We ran vdW-DF-cx on the (100) surface plane of orthorhombic NiAl₂ (#71) (6.2 Å thick layer) (remark: doubtful: it includes the strain energy of another functional's geometry) and found that its γ_surf is 1.88 J/m^2.
We ran LDA on the (010) surface plane of orthorhombic MgCoAs (#62) (3.9 Å thick layer) (remark: doubtful: it includes the strain energy of another functional's geometry) and found that its γ_surf is 1.25 J/m^2.